DFT results

We ran r2SCAN on an additional Ar atom in a-Ta36Si14N50 (in one cell, at the highest saddle of the easiest endless path, with nearby atoms N 2.45, N 2.46, Ta 2.52, N 2.54, N 2.56, Ta 2.58, Ta 2.64, Ta 3.09 Å away, without zero-point energy) (remark: not checked against measurements; the glass itself settled at a site, which makes this unsure; the chain of hops may not join up in DFT; for H in metallic glasses such barriers are mostly above the measured ones; a learned potential made the glass) and found that its activation energy for diffusion is 5.38 eV.